Simulation summary

GLLB-SC gives rhombohedral PbHgTe2 [No. 160] (ε_biax = +1.2% in the (0001) plane) a calculated minimum vertical band gap of 0.971 eV.